## MoC (P6̄m2), Co in an interstitial position
RPBE on r2SCAN geometries results
remark: not checked against measurements
solution energy (against bulk Co): 5.13 eV

## copper interstitial in amorphous Ta₅₀N₃₂O₁₈, relaxation started from the biggest holes in the network, averaged over sites
PBEsol on r2SCAN geometries results
remark: not checked against measurements; a learned potential made the glass; the glass settled further at some sites
solution energy (against bulk Cu): 1.00 eV

## WC (P6̄m2), Mg substituting for W
optB86b-vdW on r2SCAN geometries results
remark: not checked against measurements; may not be converged with the cell's size
solution energy (against bulk Mg and bulk W): 4.00 eV

## amorphous phase of Zr₂Al₂O₇, one He atom, lowest-energy site in one cell, centered 2.55 Å from the nearest atom of the pristine glass, shortest contact He–O 2.57 Å
r2SCAN on r2SCAN+rVV10 geometries results
remark: not checked against measurements; a learned potential made the glass
solution energy (from the free gas, negative if bound): 0.17 eV

## Al₃Sc (Pm3̄m), P bound to the Al vacancy, P adjacent to 4 Sc and 8 Al, including the cost of creating the Al vacancy, relative to gas-phase P2 and pure aluminum
RPBE on rescaled r2SCAN geometries results
remark: not checked against measurements
solution energy (without zero-point energy): -0.30 eV
solution energy (with zero-point energy from r2SCAN): -0.29 eV

## Ir (Fm3̄m), one phosphorus atom captured by a single vacancy, P coordination: 12 Ir, incl. E_f(vacancy), P source: P2 gas
RPBE on rescaled r2SCAN geometries results
remark: not checked against measurements
solution energy (without zero-point energy): 0.47 eV
solution energy (with zero-point energy from r2SCAN): 0.48 eV

## an extra Mg atom in amorphous TaC, relaxed from the largest voids, mean over sites
r2SCAN results
remark: not checked against measurements; a learned potential made the glass; the glass settled further at some sites
solution energy (against bulk Mg): -0.64 eV

## Ni₂Si (Pnma), H bound to the Ni vacancy, lowest in energy of the symmetry-distinct Ni sites, H coordination: 2 Ni + 1 Si, incl. vacancy formation, reference states: gaseous H₂ for H, pure element for the removed Ni
PBEsol on rescaled r2SCAN geometries results
remark: not checked against measurements
solution energy (without zero-point energy): 1.71 eV
solution energy (with zero-point energy from r2SCAN): 1.76 eV

## OsAl (Pm-3m), N trapped at a vacancy of Os, N next to 2 Al and 3 Os, including the vacancy's formation, N taken from NH3 with release of H2, removed Os referred to the pure element
r2SCAN+rVV10 on rescaled r2SCAN geometries results
remark: not checked against measurements
solution energy (without zero-point energy): 2.87 eV
solution energy (with zero-point energy from r2SCAN): 2.46 eV

## aluminum interstitial in amorphous Ta₄₀W₃₅Si₂₅, relaxation started from the biggest holes in the network, averaged over sites
PBEsol on r2SCAN geometries results
remark: not checked against measurements; a learned potential made the glass; the glass settled further at some sites
solution energy (against bulk Al): 0.55 eV

## strontium interstitial in amorphous Si₃N₄, charge state +2, EF at midgap, averaged over the lowest-energy site of each cell
HSE06 on r2SCAN geometries results
remark: not checked against measurements; a learned potential made the glass; the guest binds to a flaw of the glass in some cells
solution energy (against a free Sr atom): -2.93 eV

## interstitial Mg atom in phosphosilicate glass with P/Si ratio 1/8, charge state q = 0, lowest-energy site per supercell, averaged over supercells
DD-PBE0 on r2SCAN geometries results
remark: not checked against measurements; the glass is a bond-switching model
solution energy (against a free Mg atom): -2.64 eV

## hydrogenated amorphous silicon carbide (SiC:H) with 42% H (modelled as Si40C44H60), one CO2 molecule, at one cell's lowest site, centred 2.25 Å from the nearest atom of the undisturbed glass, closest contact O to H 2.35 Å
rev-vdW-DF2 on r2SCAN+rVV10 geometries results
remark: not checked against measurements; the glass is a bond-switching model; for the intact gas, which may also react with the glass
solution energy (from the free gas, negative if bound): -0.10 eV

## ruthenium interstitial in amorphous La₂Si₂O₇, charge state +2, EF at midgap, averaged over the lowest-energy site of each cell
DD-PBE0 on r2SCAN geometries results
remark: not checked against measurements; a learned potential made the glass
solution energy (against a free Ru atom): -3.21 eV

## an extra Ru atom in fluorosilicate glass (SiOF) with 7% F, charge 0, mean over cells' lowest sites
r2SCAN+rVV10 on r2SCAN geometries results
remark: not checked against measurements; the glass is a bond-switching model
solution energy (against bulk Ru): 5.18 eV
solution energy (against a free Ru atom): -1.49 eV

## TiSi₂ (Fddd), Mn substituting for Si
PBEsol on r2SCAN geometries results
remark: not checked against measurements
solution energy (against bulk Mn and bulk Si): 1.84 eV

## SiN:H (amorphous, H content 20 at.%, model Si₄₄N₆₂H₂₆), one Xe atom, lowest-energy site in one cell, centered 2.17 Å from the nearest atom of the pristine glass, shortest contact Xe–H 2.53 Å
PBE0-D3(BJ) on r2SCAN+rVV10 geometries results
remark: not checked against measurements; the glass is a bond-switching model
solution energy (from the free gas, negative if bound): 0.72 eV

## single Rh impurity in OSG (SiCOH) with a CH3/Si ratio of 1, charge state +1, EF at midgap, averaged over the lowest-energy site of each cell
DD-PBE0 on r2SCAN geometries results
remark: not checked against measurements; the glass is a bond-switching model; this method may prefer other sites
solution energy (against a free Rh atom): -1.14 eV

## organosilicate glass (SiCOH) with CH2 as a quarter of its bridges (modelled as Si32C16O48H32), one Cl2 molecule, at one cell's lowest site, centred 2.84 Å from the nearest atom of the undisturbed glass, closest contact Cl to O 2.66 Å
rev-vdW-DF2 on r2SCAN+rVV10 geometries results
remark: not checked against measurements; the glass is a bond-switching model; for the intact gas, which may also react with the glass
solution energy (from the free gas, negative if bound): -0.50 eV

## indium interstitial in amorphous WN, relaxation started from the biggest holes in the network, averaged over sites
PBEsol on r2SCAN geometries results
remark: not checked against measurements; a learned potential made the glass; the glass settled further at some sites
solution energy (against bulk In): 1.58 eV

## antimony interstitial in amorphous Al₂O₃, charge state +1, EF at midgap, averaged over the lowest-energy site of each cell
PBEsol on r2SCAN geometries results
remark: not checked against measurements; a learned potential made the glass
solution energy (against bulk Sb): 2.46 eV
solution energy (against a free Sb atom): -0.64 eV

## copper interstitial in amorphous Ta₃₉Al₁₄N₄₇, relaxation started from the biggest holes in the network, averaged over sites
r2SCAN results
remark: not checked against measurements; a learned potential made the glass
solution energy (against bulk Cu): 1.46 eV

## amorphous phase of Al₂SiO₅, one N2 molecule, lowest-energy site in one cell, centered 2.48 Å from the nearest atom of the pristine glass, shortest contact N–O 2.48 Å
rev-vdW-DF2 on r2SCAN+rVV10 geometries results
remark: not checked against measurements; a learned potential made the glass
solution energy (from the free gas, negative if bound): 0.81 eV

## WSi₂ (I4/mmm), Mg substituting for W
optB86b-vdW on r2SCAN geometries results
remark: not checked against measurements; may not be converged with the cell's size
solution energy (against bulk Mg and bulk W): 2.76 eV

## TaC (Fm-3m), interstitial Cu
RPBE on r2SCAN geometries results
remark: not checked against measurements
solution energy (against bulk Cu): 6.43 eV

## Ni₃Si (Pm3̄m), F bound to the Si vacancy, F coordinated by 12 Ni, vacancy formation energy included, F referenced to F₂ gas and removed Si to elemental Si
PBEsol on rescaled r2SCAN geometries results
remark: not checked against measurements
solution energy (without zero-point energy): 3.12 eV

## SiCO glass without hydrogen (carbon content 9 at.%, represented by Si₄₂C₁₀O₆₄), one Xe atom, lowest-energy site in one cell, centered 3.46 Å from the nearest atom of the pristine glass, shortest contact Xe–O 3.49 Å
r2SCAN+rVV10 results
remark: not checked against measurements; the glass is a bond-switching model
solution energy (from the free gas, negative if bound): -0.43 eV
zero-point correction to the solution energy: 0.01 eV

## an extra Ga atom in amorphous In2O3, charge +3, Fermi level at mid-gap, mean over cells' lowest sites
PBEsol on r2SCAN geometries results
remark: not checked against measurements; a learned potential made the glass
solution energy (against bulk Ga): -4.68 eV
solution energy (against a free Ga atom): -7.74 eV

## Ti2N (P42/mnm), Mn on N's site
optB86b-vdW on r2SCAN geometries results
remark: not checked against measurements
solution energy (against bulk Mn and N2): 6.61 eV

## NiAl (Pm-3m), Fe on Al's site
RPBE on r2SCAN geometries results
remark: not checked against measurements
solution energy (against bulk Fe and bulk Al): 1.35 eV

## ZrN (Fm3̄m), Si substituting for Zr
optB86b-vdW on r2SCAN geometries results
remark: not checked against measurements
solution energy (against bulk Si and bulk Zr): 4.81 eV

## sp²-bonded amorphous BN with a single Ru interstitial, charge state -1, EF at midgap, averaged over the lowest-energy site of each cell
PBEsol on r2SCAN geometries results
remark: not checked against measurements; the glass is a bond-switching model; the glass settled further in some cells
solution energy (against bulk Ru): 2.81 eV
solution energy (against a free Ru atom): -4.96 eV